DFT results

Q: What does r2SCAN+rVV10 give for monoclinic Rh4Pt2Hg7Pb5 (Cm)?
A: The B0 is 95 GPa.

Q: What does r²SCAN give for trigonal LiScZn2Ge2 (P-3m1)?
A: The B0 is 76 GPa.

Task: estimate the r2SCAN+rVV10 result for orthorhombic cadmium selenate (CdSeO4) (Cmcm).
Answer: B0 55 GPa

Q: What does r²SCAN give for LaIrSe3 (Pnma)?
A: The B0 is 83 GPa.

Q: What does r²SCAN give for tetragonal KIrPtAs2 (I-4m2) (no spin)?
A: The B0 is 56 GPa.

Q: What does GGA-PBE give for trigonal MnCr2CN2 (P3m1)?
A: The B0 is 354 GPa.

Task: estimate the r²SCAN result for monoclinic Zr3Be5Zn (Cm).
Answer: B0 121 GPa

Q: What does r²SCAN give for NiIn2Te4 (I4/m)?
A: The B0 is 22 GPa.

Q: What does r²SCAN give for potarite (PdHg) (P4/mmm)?
A: The B0 is 130 GPa.

Task: estimate the r²SCAN result for tetragonal Gd2Pd5Ag (P4/mmm).
Answer: B0 128 GPa

Task: estimate the r2SCAN+U result for orthorhombic FeRuO4 (Cmmm).
Answer: B0 202 GPa

Q: What does r²SCAN give for cubic EuIr2 (Fd-3m)?
A: The B0 is 183 GPa.

Task: estimate the r2SCAN+rVV10 result for trigonal barium disilicate (BaSi2O5) (P-3).
Answer: B0 42 GPa

Task: estimate the GGA-PBE result for tetragonal TaO(AsO4) (P4/n).
Answer: B0 63 GPa

Q: What does r2SCAN+rVV10 give for Cs3Ag3P2 (R-3m)?
A: The B0 is 26 GPa.

Task: estimate the r²SCAN result for tetragonal LaAu2GeSi (I4mm).
Answer: B0 107 GPa

Q: What does GGA-PBE give for tetragonal CaOs4B4 (P42/n)?
A: The B0 is 242 GPa.

Q: What does GGA-PBE give for hexagonal GdAl3O6 (P63/m)?
A: The B0 is 179 GPa.

Task: estimate the r2SCAN+rVV10 result for NaNbN2 (P63/mmc).
Answer: B0 146 GPa

Task: estimate the GGA-PBE result for tetragonal Nb3Ga2 (P4/mbm) (no spin).
Answer: B0 167 GPa

Q: What does r²SCAN give for tetragonal ordered LaSb0.5As0.5 (I41/amd)?
A: The B0 is 61 GPa.

Q: What does r²SCAN give for orthorhombic SmMnCoSiC (Amm2)?
A: The B0 is 143 GPa.

Task: estimate the r²SCAN result for BaAgGe (P-6m2).
Answer: B0 46 GPa

Q: What does r²SCAN give for tetragonal ordered Mg0.8Zn0.2O (I4/m)?
A: The B0 is 172 GPa.

Q: What does r²SCAN give for Hf2Pt3 (I4/mmm)?
A: The B0 is 201 GPa.

Q: What does r2SCAN+rVV10 give for rhombohedral KF3 (R-3m)?
A: The B0 is 34 GPa.

Task: estimate the r²SCAN result for hexagonal LiVB4 (P6/mmm).
Answer: B0 146 GPa

Task: estimate the r2SCAN+rVV10 result for orthorhombic Tl2Ag2TeS (Pmn21).
Answer: B0 50 GPa

Task: estimate the r²SCAN result for VCoBe2 (I4/mmm).
Answer: B0 161 GPa

Q: What does r²SCAN give for RhSb (Pnma)?
A: The B0 is 147 GPa.

Q: What does GGA-PBE give for hexagonal CrNiAs (P-62m)?
A: The B0 is 129 GPa.

Q: What does r²SCAN give for tetragonal monocalcium aluminate (CaAl2O4) (I-4)?
A: The B0 is 80 GPa.